A Ga-for-Al substitution paired with a Ge-for-Al substitution in w-AlN (charge 0, spin 1/2, about Cs symmetry, nucleus: N with 3 Al at 1.86 to 1.90 Å and 1 Ge at 1.97 Å, 1.97 Å from the atom with the most spin, mean of 2 alike) was studied in r²SCAN on HSE06 geometries (remark: this charge is never the stable one; in a test radical the isotropic part was over 25% off the all-electron value), where its ¹⁴N Fermi contact hyperfine constant equals 81.6 MHz and its axial part b of the ¹⁴N hyperfine interaction (A∥ = a_iso + 2b) equals 6.43 MHz.
A Ca-for-Ga substitution paired with a Fe-for-Ga substitution in hexagonal GaN (charge 0, spin 2, about Cs symmetry, nucleus: N with 1 Fe at 1.82 Å, 2 Ga at 1.96 Å and 1 Ca at 2.28 Å, 1.82 Å from the atom with the most spin) was studied in HSE06, where its ¹⁴N Fermi contact hyperfine constant equals 2.55 MHz, its axial part b of the ¹⁴N hyperfine interaction (A∥ = a_iso + 2b) equals -4.29 MHz, its ¹⁴N NQCC equals 2.67 MHz, its EFG asymmetry (Vxx − Vyy)/Vzz equals 0.68, its Voronoi atomic spin population ρ equals -0.123 electrons and its Np↑ − Np↓ in the atom's PAW sphere equals -0.100 electrons.